First-principles data

Within GGA-PBEsol, Mg4Mn4Si3Ge (I4mm, tetragonal) (remark: not the ground state) is found to have a theoretical band gap of 0.00 eV.

Within PET-OMAD-S (machine-learned potential), In4BSb5 (Imm2, orthorhombic) (-0.5% equibiaxial strain in (001)) is found to have a volume of 30.3 Å^3/atom.

Within PBEsol+D3, In2Ga2Te5Se (Cm, monoclinic) is found to have a theoretical band gap of 0.30 eV.

Ba2Ni2In (R-3m) (at 4 GPa) was studied in GGA-PBEsol, where its average DOS within approximately ±0.2 eV of the Fermi level equals 1.040 states/eV per atom.

Ni5GeSi (P4/mmm, tetragonal) was studied in AM05, where its theoretical band gap equals 0.00 eV.

YCoAl2 (Cmcm, orthorhombic) (uniaxial [100] strain of +0.5%) was studied in GGA-PBEsol, where its volume equals 17.2 Å^3/atom.

Ca3CoC4 (C2/m, monoclinic) was studied in PET-OMat-S (machine-learned potential) (remark: doubtful: it relaxed to a cell whose proportions differ from the given one's by over 8%), where its incompressibility equals 70 GPa.

InAl3AsSb3 (P3m1) was studied in r²SCAN+SOC, where its ΔE_f equals -0.29 eV per atom.